Q: What does revTPSS give for an isolated sheet of Ge4 S1 Se1 Te2 (remark: doubtful: it includes the strain energy of another functional's geometry)?
A: The alloy formation energy referenced to the corresponding Ge4SSe3 and Ge4STe3 sheets is 3.208 meV/atom.

Q: What does revTPSS give for a sheet of Ge8S2Te5Se (remark: doubtful: it includes the strain energy of another functional's geometry)?
A: The alloy formation energy referenced to the corresponding Ge4SSe3 and Ge4STe3 sheets is 6.931 meV/atom.